Calculated properties

ωB97X-D3(BJ) gives the reactant complex of the gas-phase reaction MoO2Br2 + cyclo[NHSiH2NHSiH2] → MoO2(cyclo[NSiH2NHSiH2])Br + HBr (singlet; second reactant: a molecular model of a silazane ring of two Si; surface modeled: silicon nitride) an interatomic distance R(Mo-Br) for the bond cleaved during the reaction of 2.52 Å, a Mayer bond order (MBO) of the Mo–Br bond cleaved during the reaction of 0.89, an interatomic distance R(H-N) for the bond cleaved during the reaction of 1.01 Å, a Mayer bond order (MBO) of the H–N bond cleaved during the reaction of 0.91, a molybdenum–nitrogen distance for the bond that the reaction forms of 2.23 Å and a Mayer bond order of the new Mo–N bond made by the reaction of 0.46.

ωB97X-D3(BJ) gives the homogeneous gas reaction in which MoBr4 and AlH(CH3)2 swap ligands to yield MoHBr3 and Al(CH3)2Br a reacting Mo-Br bond length in reactant 1 of 2.36 Å, a Mayer bond order of the reacting Mo-Br bond in the first reactant of 1.17, a Hirshfeld partial charge on the Mo atom of the first reactant of 0.49 e, an Al–H interatomic distance for the bond undergoing reaction in the second reactant of 1.59 Å, a BO_Mayer(Al–H) of the reacting bond in reactant 2 of 0.94 and a Hirshfeld charge on Al in the second reactant of 0.55 e.

ωB97X-D3(BJ) gives the gas-phase insertion MoO2Br2 + SiF2 → MoO2(SiBrF2)Br a reacting Mo-Br bond length in reactant 1 of 2.38 Å, a Mayer bond order of the reacting Mo-Br bond in the first reactant of 1.03 and a Hirshfeld partial charge on the Mo atom of the first reactant of 0.83 e.

ωB97X-D3(BJ) predicts that the reactant complex of the gas-phase reaction MoO2Br2 + Si(OH)(CH3)(OSiH3)2 → MoO2(OSi(CH3)(OSiH3)2)Br + HBr (singlet; second reactant: a molecular model of a silanol beside a methyl; surface modeled: a low-k organosilicate) has an interatomic distance R(Mo-Br) for the bond cleaved during the reaction of 2.44 Å, a Mayer bond order (MBO) of the Mo–Br bond cleaved during the reaction of 0.95, an interatomic distance R(H-O) for the bond cleaved during the reaction of 0.97 Å, a Mayer bond order (MBO) of the H–O bond cleaved during the reaction of 0.90, a molybdenum–oxygen distance for the bond that the reaction forms of 2.41 Å and a Mayer bond order of the new Mo–O bond made by the reaction of 0.22.

ωB97X-D3(BJ) gives the transition state of the gas-phase protolysis MoO2Br2 + CH3CH(CH3)OH → MoO2(CH3CH(CH3)O)Br + HBr (singlet path) a r(Mo–Br) for the bond being broken of 2.99 Å, a Mayer bond index of the breaking Mo···Br bond of 0.40, a r(H–O) for the bond being broken of 1.34 Å, a Mayer bond index of the breaking H···O bond of 0.26, a r(Mo–O) for the bond being formed of 1.95 Å and a forming-bond Mo-O Mayer BO of 0.67.

ωB97X-D3(BJ) gives the first-order saddle point on the gas-phase potential energy surface for MoO2Br2 + cyclo[OSiH2OSiH2OSiH2OSiH2] → MoO2(OSiH2OSiH2OSiH2OSiH2Br)Br (singlet path; second reactant: a molecular model of a siloxane ring of four Si; surface modeled: silica) a r(Mo–Br) for the bond being broken of 2.63 Å, a Mayer bond index of the breaking Mo···Br bond of 0.60, a r(Si–O) for the bond being broken of 1.92 Å, a Mayer bond index of the breaking Si···O bond of 0.56, a r(Mo–O) for the bond being formed of 2.05 Å and a forming-bond Mo-O Mayer BO of 0.43.

ωB97X-D3(BJ) predicts that the transition state of the gas-phase reaction MoO2Br2 + SiH(OSiH3)3 → MoO2(Si(OSiH3)3)Br + HBr (singlet path; second reactant: a molecular model of a hydride; surface modeled: silica) (remark: another of the model's groups binds in the highest saddle, which may lie too low) has a r(Mo–Br) for the bond being broken of 2.80 Å, a Mayer bond index of the breaking Mo···Br bond of 0.53, a r(H–Si) for the bond being broken of 2.04 Å, a Mayer bond index of the breaking H···Si bond of 0.10, a r(Mo–Si) for the bond being formed of 2.65 Å and a forming-bond Mo-Si Mayer BO of 0.72.

ωB97X-D3(BJ) gives the post-reaction complex of the ligand exchange MoBr4 + AlH(CH3)2 → MoHBr3 + Al(CH3)2Br in the gas phase (triplet) an interatomic distance R(Mo-Br) for the bond cleaved during the reaction of 2.63 Å, a Mayer bond order (MBO) of the Mo–Br bond cleaved during the reaction of 0.60, an interatomic distance R(Al-H) for the bond cleaved during the reaction of 4.19 Å, a Mayer bond order (MBO) of the Al–H bond cleaved during the reaction of 0.00, a molybdenum–hydrogen distance for the bond that the reaction forms of 1.65 Å and a Mayer bond order of the new Mo–H bond made by the reaction of 0.97.